Calculated properties

1. MgNi₂AgGe₂ (Pmn2₁): PBE unit cell dimension a 4.048 Å, unit-cell edge length b 6.637 Å, c lattice constant 6.852 Å, volumetric mass density 7.123 g/cm³, average nearest-neighbor distance ⟨d_NN⟩ 2.514 Å, shortest Ag–neighbor distance in the first coordination shell 2.766 Å